With LAK, we obtain for RuPbGeTaO<sub>6</sub> (F-43m, No. 216) a net spin moment of 0.10 Bohr magnetons per atom.
With r²SCAN, we obtain for Mg<sub>2</sub>MnO<sub>4</sub> (Pbam, No. 55) a net spin moment of 0.43 Bohr magnetons per atom.
When Fe3Al (Fm-3m) is measured, the saturation moment per atom is 1.3 μB. Calculations on L12 Fe<sub>3</sub>Al (spins alternating (111) planes) with r²SCAN+rVV10 yield a net spin moment of 0.00 Bohr magnetons per atom.
With vdW-DF-cx, we obtain for VC<sub>2</sub> (P6/mmm, No. 191) (on the lattice of VB2) a net spin moment of 0.00 Bohr magnetons per atom.
Calculations on AgTi<sub>2</sub>MnF<sub>10</sub> (Fddd, No. 70) with PBE+U yield a net spin moment of 0.29 Bohr magnetons per atom.
As measured, FeVO3 (phase not stated) has a saturation moment per atom of 0.03 μB (4.2 K, at 11 kG, weak net moment, vibrating coil magnetometer). Calculations on FeVO<sub>3</sub> (R3c, No. 161) with HSE06 yield a net spin moment of 0.60 Bohr magnetons per atom.
Calculations on CsCrP<sub>2</sub>Se<sub>7</sub> (C2, No. 5) with PBE0 yield a net spin moment of 0.27 Bohr magnetons per atom.
Calculations on TaCoRe (P3m1) with GGA-PBE yield a net spin moment of 0.71 Bohr magnetons per atom.
Calculations on Rb<sub>2</sub>V<sub>2</sub>O<sub>5</sub>F<sub>2</sub> (C2/c, No. 15) with r²SCAN yield a net spin moment of 0.00 Bohr magnetons per atom.
Calculations on NiAu (C2/m, No. 12) with GGA-PBEsol yield a net spin moment of 0.17 Bohr magnetons per atom.
With LDA, we obtain for τ-AlMn a net spin moment of 1.12 Bohr magnetons per atom.
With LDA, we obtain for stannite Cu<sub>2</sub>FeSnS<sub>4</sub> (+4.5% uniaxial strain along [110], other dimensions held) a net spin moment of 0.45 Bohr magnetons per atom.
With GGA-PBE, we obtain for B2 PtMn (Pm-3m) (at 10 GPa) a net spin moment of 2.22 Bohr magnetons per atom.
Calculations on L21 TiCo<sub>2</sub>Mn (+3.6% shear strain between [110] and [001]) with GGA-PBE yield a net spin moment of 1.24 Bohr magnetons per atom.
With GGA-PBE, we obtain for Be<sub>2</sub>TaVP<sub>2</sub> (P-6m2, No. 187) a net spin moment of 0.20 Bohr magnetons per atom.
Calculations on VO<sub>2</sub> (P4<sub>2</sub>/mnm, No. 136) (on the lattice of SnO2) with HSE06 yield a net spin moment of 0.33 Bohr magnetons per atom.